{"formula": "Rb6As2TeSe3S4", "sg": "P2_1/m, #11", "case": "(001) slab", "xc": "r²SCAN", "E_surf [J/m2]": 0.2}
{"formula": "Sb4As2Te3", "sg": "R-3m, #166", "xc": "r²SCAN+D4", "formation energy from the elements [eV/atom]": 0.0}